cubic GaN (at 10 GPa) was studied in hybrid DFT (HSE06), where its computed lowest direct bandgap equals 3.406 eV. Experiment gives GaN (β, F-43m) at ambient pressure a band gap of 3.23 eV (300 K, direct).

Within hybrid DFT (HSE06), AlB2N3 in R32 is found to have a computed lowest direct bandgap of 3.472 eV.

TiO2 in P42/nmc (on the lattice of HfO2) was studied in HSEsol, where its computed lowest direct bandgap equals 3.492 eV. When unstrained TiO2 (anatase, I41/amd) is measured, the smallest direct gap is 3.5 eV.

BaO6SrZr2 in P4/mmm was studied in DFT-PBE, where its computed lowest direct bandgap equals 3.520 eV.